First-principles data

Crystal	Space group	Functional	Remark	Highest phonon wavenumber at q = 0 (without LO–TO splitting) [1/cm]
Co4NiPd3Si4	I-42m, #121	DFT-r2SCAN	doubtful; without LO-TO splitting	441